Calculated properties

With MS2, we obtain for the (110) face of ordered AgCl0.5Br0.5 (I-42d) (d_slab = 4.2 Å) a calculated electronic band gap of 2.45 eV. With DFT (LDA), we obtain for ordered PbSe0.4Te0.6 (I4/mmm) a calculated electronic band gap of 0.39 eV.